Crystal & Space group & System & Functional & Remark & Binding energy (of the most stable configuration found, positive if they attract) [eV] \\
\hline
cubic molybdenum & Im$\bar{3}$m & Mg_Mo + O_i defect complex, 108-atom host supercell & RPBE on rescaled r²SCAN geometries & not checked against measurements; the interaction reaches far, so further shells and periodic images may matter & 1.123 \\